Within r2SCAN meta-GGA, PaCo4B (space group P6/mmm) (remark: the magnetic order is undecided) is found to have a magnetic moment of 0.40 μB per atom. Within r2SCAN meta-GGA, Na₄Mg₂SiAs₄ (space group I4̄2m, No. 121) is found to have a magnetic moment of 0.00 μB per atom.